First-principles data

[PBEsol] Hf3TiN2 (Amm2, orthorhombic), biaxial ε_∥ = -1%, (001) plane: volume = 14.1 Å³ per atom
[WC] Ba3Zn4Ge2 (C2/m) (remark: doubtful: it includes the strain energy of another functional's geometry): formation energy = -0.37 eV per atom
[MACE-MPA-0 (machine-learned potential)] Pd2AuCuSn4 (P312, trigonal): volume = 21.2 Å³ per atom
[SCAN] Ta3CrW2C3 (P3m1, trigonal), lattice fixed to that of Ta3NbW2C3: density of states within about 0.2 eV of the Fermi level = 0.399 states/eV per atom